Simulation summary

[r2SCAN] AuLi2Pd (Fm-3m), (311)-oriented surface: surface energy = 1.07 J m-2
[PBE] BaZnGe (P-6m2), (20-21) surface: surface energy = 0.68 J m-2
[r2SCAN] BaPtP (P-6m2), (11-20) surface: surface energy = 0.79 J m-2
[r2SCAN] Ga2O7Sc2Zn (P6_3mc), (10-10)-oriented surface: surface energy = 1.24 J m-2
[r2SCAN] CaLa3Ru2 (P6/mmm), (11-20) surface: surface energy = 0.54 J m-2
[r2SCAN] Ca2CuNi (Fm-3m), (111)-oriented surface, NSP calculation: surface energy = 0.50 J m-2
[PBE] La4SrY5 (P-6m2), (0001)-oriented surface, alternate slab termination: surface energy = 0.58 J m-2
[r²SCAN+rVV10] AuLaO2 (R-3m), (01-12)-oriented surface: surface energy = 0.71 J m-2
[r2SCAN] Mo6SbS8 (R-3), (2-1-13) surface (remark: perhaps lowered by a distortion): surface energy = 0.51 J m-2
[PBE] SrRh2 (Fd-3m), (311) surface: surface energy = 1.21 J m-2
[r2SCAN] GaIr3Sr2 (R-3m), (0001)-oriented surface: surface energy = 0.84 J m-2
[r²SCAN+rVV10] Ba3ScTe5 (P6_3/mcm), (11-22)-oriented surface: surface energy = 0.59 J m-2
[r²SCAN+rVV10] La2LiOs (Fm-3m), (100)-oriented surface, alternate slab termination: surface energy = 1.07 J m-2
[r2SCAN] cubic FOY (F-43m), (211)-oriented surface: surface energy = 1.24 J m-2
[r2SCAN] Al2Cu2Ga (P-3m1), (01-11)-oriented surface: surface energy = 1.00 J m-2
[r2SCAN] BeCuLa3S6 (P6_3), (10-10)-oriented surface: surface energy = 0.57 J m-2